Calculated properties

rev-vdW-DF2 run on VHf2SSe5 in Cm, at the lattice parameters of VPt2SSe5 finished: average DOS within approximately ±0.2 eV of the Fermi level = 0.499 states/eV per atom, spin polarisation of the electronic states near the Fermi level = 83.40 %, largest atomic spin magnetic moment = 1.176 Bohr magnetons